First-principles data

| Formula | System | Theory | Remark | Fermi-referenced Mo 3d5/2 XPS binding energy calibrated to a single measured peak [eV] | Mo 3d5/2 binding energy shift relative to the substrate peak [eV] |
|---|---|---|---|---|---|
| Mo(110) with one threefold-site O atom per two top-layer Mo atoms (2×1 periodicity) | surface Mo atom (bonded to 2 O and 10 Mo, and to Cl of the adsorbate; 1.1 Å below the adsorbate-free surface's top heavy atom; one of 2 alike) beside intact adsorbed TaCl5, surface coverage 0.89 nm⁻² | RPBE ΔSCF on r2SCAN+rVV10 geometries | its lab check passed, but had no case like this; at best metastable, as a reacted form is lower | 228.26 | 0.36 |